First-principles data

the reaction Ta(CH3)3Cl2* + Si* → Ta(CH3)3Cl* + SiCl* on Si-terminated TaSi2(10-12) precovered with 11.8 Si per nm², 1.53 nm² cell by rev-vdW-DF2 (remark: the saddle has no imaginary mode on a rigid slab; the barrier may be too low, as DFT didn't follow the whole path; DFT didn't follow the whole path) -> tantalum-chlorine distance in the activated complex (bond being broken) 2.90 Å, transition-state Cl–Si distance for the bond being formed 2.26 Å, net atomic Bader charges summed over the adsorbate in the transition state -0.02 e, zero-point vibrational energy correction to the forward reaction barrier -0.02 eV